Simulation summary

compound  case  method  remark  surface stress along the cell's 5.08 Å edge (positive if tensile) [N/m]  surface stress perpendicular to the cell's 5.08 Å edge (positive if tensile) [N/m]  magnitude of the shear surface stress along the cell's 5.08 Å edge [N/m]
free-standing (110) slab of tetragonal (P42/nmc) ZrO2 with 6 cation layers  indexing cell 3.6 Å × 3.6 Å × 5.2 Å, O-to-NH substitution density of 1 per 26 Å² per side  r2SCAN+rVV10  not checked against measurements; it may have no barrier to the lower form; only metastable  2.92  5.18  0.07